First-principles data

r2SCAN+rVV10 predicts that a lone zinc adatom on monolayer MoSe2 has a d(ad–Se), shortest, most stable site of 3.31 Å, a vertical distance above the outermost atom of the clean surface, at the minimum-energy site of 2.70 Å, a Bader partial charge at the energetically preferred site of 0.07 e and a magnitude of the adatom's Hirshfeld magnetic moment (spin only) at the lowest-energy site of 0.00 μ_B.